## Cd1 Cu2 Se4 Si1 (I4̄2m, tetragonal)
HSE06 results
calculated band gap: 1.52 eV

## Al1 As3 Ca3 (Pnma, orthorhombic)
DD-RSH-CAM with spin-orbit coupling results
calculated band gap: 1.35 eV

## Bi1 Ca4 O6 (R3, rhombohedral)
DD-RSH-CAM with spin-orbit coupling results
calculated band gap: 2.73 eV

## Cu2 Li2 N2 Sr1 (P4/mbm, tetragonal)
r2SCAN results
calculated band gap: 0.00 eV

## BaPrAlO4 (P212121)
r2SCAN results
remark: 4f levels left out
calculated band gap: 4.85 eV

## Ba₂AlTaO₆ (barium aluminum tantalate) (P6₃mc, hexagonal)
HSE06 results
calculated band gap: 4.98 eV

## Ba1 Cu2 P4 (Fddd, orthorhombic)
r2SCAN results
calculated band gap: 0.00 eV

## In3 Pd3 Rh1 Zn1 (P4/nmm, tetragonal)
r2SCAN results
calculated band gap: 0.00 eV

## Pd27 Sn25 Zr26 (R3, rhombohedral)
r2SCAN results
calculated band gap: 0.00 eV

## Al1 As8 In7 (F4̄3m, cubic)
DD-r²SCANH with spin-orbit coupling results
calculated band gap: 0.65 eV

## F1 Na3 Se1 (Pm3̄m, cubic)
HSE06 results
calculated band gap: 3.18 eV

## Al5 Cu1 Ga4 N32 V8 Zn14 (P1, triclinic)
r2SCAN results
calculated band gap: 1.49 eV

## Cu1 Gd3 O6 (P1̄, triclinic)
HSE06 results
calculated band gap: 2.25 eV

## InSe (indium monoselenide) (C2/c, monoclinic), spin polarisation off
r²SCAN+rVV10 results
calculated band gap: 0.64 eV
observed: InSe (ε and β): band gap = 1.25 eV (298 K, direct, approximate)

## As2 Ca1 Mg1 Zn1 (P3m1, trigonal)
HSE06 results
calculated band gap: 1.51 eV

## C1 O4 Sr2 (Pnma, orthorhombic)
DD-r²SCANH with spin-orbit coupling results
calculated band gap: 8.88 eV

## F32 Na1 Pa4 Tl11 (Amm2, orthorhombic)
PBE0 results
calculated band gap: 5.26 eV

## Sr12Ge3SiO8 (I23)
HSE06 results
calculated band gap: 1.59 eV

## Bi1 F1 O2 Zn1 (P4mm, tetragonal)
HSE06 results
calculated band gap: 2.57 eV

## Ba1 Bi2 Mn2 (P3̄m1, trigonal)
HSE06 results
calculated band gap: 0.78 eV

## B12 Hf4 Hg2 Li1 Sc2 (P3̄m1, trigonal)
r2SCAN results
calculated band gap: 0.00 eV

## Ge6 Ir1 Nb1 O24 Zn8 (P1̄, triclinic), spin polarisation off
r²SCANh results
calculated band gap: 1.86 eV

## SrB₆O₁₀ (strontium hexaborate) (P2₁, monoclinic)
HSE06 results
calculated band gap: 9.21 eV

## As1 Cs5 F2 S4 (Amm2, orthorhombic)
HSEsol results
calculated band gap: 3.21 eV